Calculated properties

[r²SCAN+rVV10] acetic acid adsorbed on fluorinated hexagonal La2O3(0001), with 15.0 F per nm², coverage 0.83 per nm², intact (remark: not checked against measurements; one of several forms of this termination; the surface is metastable, as it has a lower form): E_ads (negative for stable adsorption) = -1.13 eV
[DFT-HSE06] interstitial O near the interface of SiO₂ on Si₀.₅Ge₀.₅(001) strained to Si, 0.8 Å into Si₀.₅Ge₀.₅ from interface 2, Si coordination 2 (charge 0) and 2 (charge -2) (remark: one site in one model; the defect moves or rebonds away from this site; its depth differs with its charge; this method missed its lab check): isotropic hyperfine coupling constant A_iso of the 73Ge nucleus with the most spin density, charge state -1 = -122.2 MHz
[DFT-PBEsol] stepped V(110) surface with a single Mo adatom at a close-packed step (remark: the same calculation in r2SCAN+rVV10 missed its lab check on metal adatoms; one such structure, met by chance): ΔE_ads relative to the free atom, after incorporation into or rearrangement of the surface = -7.044 eV
[DFT-r2SCAN] Nb (Im-3m), Cr on Nb's site next to a vacancy of Nb, in the lowest form on its migration path (remark: the same calculation in PBEsol missed its lab check): relaxation volume = -12.0 Å3
[rev-vdW-DF2] clean Re(0001), ordered monolayer of the amine C10H6F17N (R-NH2 → RNH2*, R = 1H,1H,2H,2H-perfluorodecyl), packing density 3.05 molecules/nm², 1 per supercell (remark: this kind of calculation missed its lab check; such changes were mostly too negative): work function difference (coated minus uncoated) = -1.76 eV
[DFT-r2SCAN] a-InGaZnO (In:Ga:Zn = 3:2:1), In atom (bonded to 6 O at 2.10 to 2.57 Å), quenched sample no. 8, free of defects (remark: such values missed their lab check, which had only other elements; a learned potential made the glass): indium-115 quadrupolar coupling C_Q = 260 MHz, EFG tensor asymmetry = 0.07
[ωB97M-V/SMD//B3LYP-D4] the aqueous cleavage of the Si-Br bond of Si(SiH3)3-Br (a cluster model of silicon after a halogen's etch) by acid hydrolysis with H3O⁺, 2 further explicit waters, etchant at 1 mol/L, associative path (remark: this method missed its lab check; in ωB97M-V/SMD it lies below a neighboring minimum, so is no barrier from that side; probably too high, as the hydronium must stay beside the bond): ΔG‡(TS1) vs. separated reactants (Si–O formation, 25 °C) = 52.8 kJ mol⁻¹
[DFT-HSE06] wurtzite GaN (P63mc), Cd on Ga's site next to In on Ga's site, charge 0, spin 1/2, about Cs symmetry, nucleus: N with 2 Ga at 1.89 Å, 1 In at 2.11 Å and 1 Cd at 2.14 Å, 3.39 Å from the atom with the most spin: ¹⁴N Fermi contact hyperfine constant = 7.16 MHz, nitrogen-14 anisotropic hyperfine parameter (A∥ − a)/2 = 7.48 MHz, quadrupolar coupling constant CQ for nitrogen-14 = 0.86 MHz, asymmetry parameter of the electric-field-gradient (EFG) tensor = 0.33, site spin magnetisation (Voronoi-cell integration) = 0.146 electrons, s-projected spin magnetization within the atom's PAW sphere = 0.005 electrons
[HSE06 on r²SCAN geometries] amorphous In-Zn oxide (In:Zn = 5:1), O atom (bonded to 4 In; 3.50 Å from the defect) at interstitial H (charge -1; as H on metal; nearest metals In at 1.9 Å, In at 2.0 Å, In at 2.9 Å, In at 3.1 Å and In at 3.3 Å) (remark: such values missed their lab check; a learned potential made the glass; usually not the lowest form at this charge; includes a lasting rearrangement of the glass): nuclear quadrupole coupling constant C_Q of ¹⁷O = 2.43 MHz
[DD-r²SCAN] alpha-Al₂O₃, platinum on the aluminum site, N↑ − N↓ equivalent to 1 μB at q = +2 and 0 μB at q = +1: (+2/+1) double donor level above the valence band = 0.88 eV, (+2/+1) double donor level below the conduction band = 9.27 eV
[HSE06 on r²SCAN geometries] amorphous Ga-Zn oxide (Ga:Zn = 5:1), O atom (bonded to 3 Ga; 3.28 Å from the defect) at an O vacancy (charge 0; the missing O was bonded to 3 Ga; nearest metals Ga at 1.5 Å, Ga at 1.5 Å, Ga at 2.0 Å, Ga at 3.2 Å and Zn at 3.3 Å) (remark: such values missed their lab check; a learned potential made the glass): nuclear quadrupole coupling constant C_Q of ¹⁷O = 5.27 MHz
[rev-vdW-DF2] OH-terminated α-cristobalite SiO₂(101) with 4.9 single Si-OH groups per nm², band of the bend of OH bonded to Ge (the higher in wavenumber of 2 such; one mode per cell) at the reacting site after the step Ge-O-H* + Hf(NMe2)4 → Ge-O-Hf(NMe2)3* + HNMe2 (earlier: GeCl4 binds at O-H and loses Cl as HCl, then H2O replaces the grafted group's Cl with OH, releasing HCl (three times)), simulation cell of 1.6 nm² (remark: not checked against measurements; the product may have lower forms): IIR per cell (E ⊥ surface) = 5.7 km/mol
[optB88-vdW//rev-vdW-DF2] the reaction CH3CH2I* → C2H5* + I* on Rh(111) precovered with 3.0 CH2CHCH2 per nm², 1.01 nm² cell (remark: not checked against measurements): energy of reaction with all species adsorbed separately = -1.36 eV
[r²SCAN+rVV10] a-GeSe₂, reaction Ge-Se + H2O → Ge-OH + H-Se of one molecule with one Ge-Se bond, one bond selected for low ETS, r = 2.34 Å, CN(attacked Ge) = 4 Se, CN(leaving Se) = 2 Ge, θ(Ge–Se–Ge) = 103° (remark: not checked against measurements; a learned potential made the glass): energy of the pre-reaction complex relative to the gas-phase molecule and the bare glass = 0.00 eV
[HSE06 on r²SCAN geometries] a-InGaZnO (In:Ga:Zn = 2:3:1), H atom (of a hydroxyl; nearest O at 1.017 and 1.59 Å; its O has Zn at 2.02 Å (which has 4 O), In at 2.19 Å (6 O), In at 2.25 Å (6 O)) at interstitial H (charge +1; as a hydroxyl; nearest metals Ga at 2.5 Å, In at 2.6 Å, Zn at 2.7 Å, In at 2.8 Å and Ga at 2.8 Å) (remark: such values missed their lab check, which had only other elements; a learned potential made the glass): electric quadrupole coupling constant C_Q of the ²H nucleus = 0.155 MHz, EFG tensor asymmetry = 0.06
[PBEsol ΔSCF on HSE06 geometries] pseudomorphic Al0.25Ga0.75N on GaN(0001), N atom (bonded to 1 Al at 1.92 Å and 3 Ga at 1.94 to 1.97 Å; 3.2 Å from the defect's centre; 1.0 Å into the Al0.25Ga0.75N from the interface at the Ga face (0001) of GaN) at an N vacancy (charge +1; 1.6 Å into the GaN from the interface at the Ga face (0001) of GaN) in a stack (remark: atoms' shifts narrowly missed their lab check; one small model of the interface; the alloy is an ordered stand-in): defect-induced shift in the N 1s binding energy of the same atom = 0.34 eV, N 1s chemical shift due to initial-state effects, relative to the same atom in the defect-free system = 0.48 eV, N 1s chemical shift due to final-state effects, relative to the same atom in the defect-free system = -0.14 eV
[LAK on r²SCAN geometries] MgZnO2 (Pmc21) with Al on 12.5% of the Mg sites (2.6×10²¹ cm⁻³), ordered alloy, periodic array of neutral dopants, at the undoped r2SCAN lattice, no spin-orbit coupling (remark: not checked against measurements): zone-folding-corrected Fermi velocity ratio vF(doped)/vF(undoped band) = 1, spectral weight of the unfolded band at the Fermi surface = 98 %, Al contribution to the band at the Fermi level = 1.7 %, projected weight of the undoped band on the atom to be replaced, at the Fermi surface = 1.1 %
[harmonic transition-state theory on RPBE//rev-vdW-DF2] the reaction H2O* → OH* + H* on Ru(0001) precovered with 1.9 (Cp) per nm², 1.59 nm² cell (remark: any barrier to entering the layer is left out): log10 of the reactive uptake coefficient at 300 °C, excluding site blocking by the layer = -8.4
[rev-vdW-DF2] dissociation of SiH₃Cl* into SiH₃* and Cl* on the Si-terminated C54 TiSi₂(111) surface precovered with 15.4 F atoms/nm², A = 1.36 nm² (remark: this method missed its lab check on clean surfaces' barriers; the layer has a lower arrangement that the search missed; the barrier may be too high, as the path starts above the reactants' lowest state; the surface itself rearranges; counts from the reactant's rearranged layer; the top may be too high, as its layer is in a higher form than the reactant's; may include a further rebuilding of the surface): apparent activation barrier, referenced to the gas-phase reactant = 1.63 eV
[DFT-r2SCAN] a-InGaZnO (In:Ga:Zn = 1:1:2), Zn atom (bonded to 4 O and 1 H; to 4 O without the defect; 1.75 Å from the defect) at an O vacancy with one H 4.8 Å away (charge -1; as H on metal; the missing O was bonded to 1 In and 2 Zn; the metals nearest to the vacant site are In at 1.4 Å, Zn at 2.0 Å, Zn at 2.5 Å, Zn at 3.1 Å and Zn at 3.3 Å) (remark: not checked against measurements; a learned potential made the glass; metals trap two of the electrons, and in HSE06 such forms are almost never as stable as charge +1; without the cell's charged background, about 0.2 eV higher per unit of positive charge; with the core hole its sign may differ): initial-state Zn 1s core-level binding energy shift relative to the Zn average in the defect-free film = 0.57 eV, change in the atom's initial-state Zn 1s binding energy on introducing the defect = 0.51 eV
[ωB97M-V/SMD//B3LYP-D4] NH₂O⁻-induced Si–Si cleavage of SiH(OH)₂-SiH₃ in water (cluster model for Si), 3 additional explicit water molecules, 1 M etchant, associative mechanism (remark: this method missed its lab check): relative electronic energy of the pre-reactive complex (separated reactants set to zero) = -88.0 kJ mol⁻¹, electronic energy of TS1 (Si–O bond formation) relative to the isolated reactants = -60.0 kJ mol⁻¹, electronic energy change from the separated reactants to the first intermediate (adduct) = -79.8 kJ mol⁻¹, ΔEel(TS2, Si–Si cleavage) vs. separated reactants = -56.1 kJ mol⁻¹, Eel(INT2, bond cleaved, new group on the center) − Eel(separated reactants) = -81.7 kJ mol⁻¹, electronic energy of TS3 (H transfer) relative to the separated reactants = -73.4 kJ mol⁻¹
[DFT-PBEsol] rutile TiO₂ supercell (16 formula units) with 1 In and 1 P substituting for Ti atoms, stress-free Cm structure, most stable atomic arrangement found (remark: not checked against measurements): frequency of the lowest optical mode at Γ in the 48-atom cell without LO-TO splitting = 67 cm^-1, max. optical phonon freq. at Γ (48-atom cell, no NAC) = 876 cm^-1
[DFT-HSE06] c-BP, tantalum on the boron site (remark: a charge may not be stable; unreliable, as a larger cell changes the relaxation energy greatly): relaxation energy for electron capture in charge state +1 = 0.48 eV
[r²SCAN+rVV10//rev-vdW-DF2] elementary step Al(CH₃)₂Cl* + NiCl₂* → Al(CH₃)₂Cl₂* + NiCl* on Al-terminated Ni₂Al₃(101̄1) (remark: this method puts whole depositions too far uphill): energy of reaction with all species adsorbed separately = 0.16 eV
[DFT-r2SCAN] amorphous In-Ga oxide (In:Ga = 1:5), O atom (bonded to 3 Ga; 3.88 Å from the defect) at interstitial H (charge -1; as a hydroxyl; nearest metals Ga at 2.4 Å, In at 2.6 Å, Ga at 2.7 Å, Ga at 2.9 Å and Ga at 2.9 Å) (remark: not checked against measurements; a learned potential made the glass; metals trap two of the electrons, and in HSE06 such forms are almost never as stable as charge +1; without the cell's charged background, about 0.2 eV higher per unit of positive charge; with the core hole its sign may differ): initial-state O 1s core-level binding energy shift relative to the O average in the defect-free film = 0.47 eV, change in the atom's initial-state O 1s binding energy on introducing the defect = 0.16 eV
[DD-PBE0 on HSE06 geometries] monoclinic HfO₂ (P2₁/c), fluorine-yttrium pair (F_O–Y_Hf), charge -1, spin 1/2, on the O site with 3 Hf at a mean 2.08 Å, about C1 symmetry, nucleus: Hf with 7 O at 2.07 to 2.25 Å, 3.19 Å from the atom with the most spin (remark: hardly checked against measurements for such a metal; the orbital term is left out, and may be large; the isotropic part lacks core polarization): ¹⁷⁷Hf isotropic hyperfine parameter a_iso = -17.6 MHz, ¹⁷⁷Hf anisotropic hyperfine parameter b (A∥ = a + 2b) = 6.15 MHz
[r²SCAN+rVV10] stepped W(110) surface with a single Au adatom at a close-packed step (remark: the slab's magnetism may be an artefact): shortest distance to an W atom at the bottom of the step = 2.65 Å, adatom Bader charge at the step's foot = -0.67 e, absolute Hirshfeld spin magnetic moment at the base of the step = 0.00 μB
[DFT-r2SCAN] cubic AsB (F4̄3m), Taᵢ diffusion, path: the lowest for long-range travel, charge 0 (remark: a rival form or path lies close; not checked against measurements): lowest principal component of the activation elastic dipole tensor, transition state minus the orientation average of the ground state (positive if the crystal expands) = -8.6 eV, middle eigenvalue of ΔP = P_saddle − ⟨P_ground state⟩, with ⟨ ⟩ the average over orientations (positive for lattice expansion) = -2.1 eV, highest principal value of the activation elastic dipole tensor (saddle point minus orientation-averaged ground state, positive for expansion) = 31.6 eV
[rev-vdW-DF2] reaction Mo(CH2CHCH2)Cp(CO)2* + O* → MoCp(CO)2* + CH2CH(CH2)O* on Mo(321) precovered with 10.8 O per nm², A = 1.67 nm² (remark: this method missed its lab check on clean surfaces' barriers; the barrier may be far too high, as the path may not begin at the reactant's lowest pose; the surface itself rearranges; the program warned about an electronic state; the layer rearranges into a higher form than its reference, and a lower one may exist; the path's real top is probably higher; the clean surface's value is doubtful; the clean surface was searched harder than the layer; only an estimate, as no saddle converged; it binds differently on the clean surface; the clean surface's cell may differ in width; further bonds break past the saddle): change in transition-state energy from the clean surface, with both energies relative to the gas = 8.16 eV
[HISS + one-dimensional multiphonon theory with HSE06 coupling] h-BN (P6₃/mmc), aluminum on the boron site, N↑ − N↓ equivalent to 1 μB at q = -1 and 0 μB at q = -2 (remark: one charge is never the lowest (negative U); the repulsion is overstated; such values missed their lab check badly, and real capture can be far faster): direct multiphonon-emission cross section for conduction-band electron capture at 300 K, q = -1 = 3e-20 cm²
[RPBE] Co substituting for Ni at the (011) twin boundary in MnP-type NiSi, one solute atom per 0.66 nm² (remark: not checked against measurements): change in ideal work of separation per segregant atom, Rice-Wang thermodynamic model, segregant at its most favourable site on either fracture surface (negative if embrittling) = 0.19 eV
[PW6B95-D3(BJ)//ωB97X-D3(BJ)] the gas-phase protolysis SiH3N(CH3)2 + (CH3)2NNH2 → SiH3NHN(CH3)2 + HN(CH3)2: ΔH of reaction at 298 K = -1.4 kJ mol⁻¹